First-principles data

| formula | symmetry | method | remark | ΔE_mix vs. P3m1 Ge₂SbGaTe₅ and P3m1 Sn₂SbGaTe₅ [meV/atom] |
|---|---|---|---|---|
| SnGeSbGaTe₅ | P3m1 | PET-OMat-S (machine-learned potential) | doubtful: it includes the strain energy of another functional's geometry | 2.220 |